Calculated properties

When the (11-20) SiC2 surface (P-3m1, trigonal) (8.7 Å thick) is calculated with PBEsol, the surface energy is 1.8 J/m2.

When the (11-20) PbSiGe2 surface (P3m1, trigonal) (10.4 Å thick) is calculated with PBEsol, the surface energy is 0.7 J/m2.

When a (0 0 1) slab of monteponite (CdO) (9.4 Å thick) is calculated with SevenNet-0 (machine-learned potential), the surface energy is 0.5 J/m2. Measurements on CdO (Fm-3m) find a mean surface energy of 0.5 J/m² (rough surface enthalpy from heat of dissolution of powder, heat of solution calorimetry).

We ran PBE on the (111) surface of fluorite-type CoSi2 (Fm-3m) (12.3 Å film) (remark: doubtful: it includes the strain energy of another functional's geometry) and found that its surface energy is 1.5 J/m2.